Computed values

According to DFT-PBE, B2 CoFe (110) (thickness t = 7.9 Å) has a work function Φ of 4.57 eV.